First-principles data

| formula | system | theory | remark | mean H-O ICOHP (added H bonded to 1 O) [eV] | mean H-O bond order ICOBI (added H bonded to 1 O) |
|---|---|---|---|---|---|
| a rearranged form of hydroxylated tetragonal SrTiO3(001), SrO-ended, with OH that bridge two Sr and lattice OH, after adsorbing 5.0 HF per nm² | 1.21 nm² cell | r²SCAN+rVV10 | a rebuilt layer, which a real surface needn't reach; from a provisional projection | -9.17 | 0.72 |
| initially bare hexagonal La$_2$O$_3$(0001) after adsorption of 0.8 HBr per nm² | 1.20 nm² slab cell | r²SCAN+rVV10 | from a provisional projection | -9.28 | 0.79 |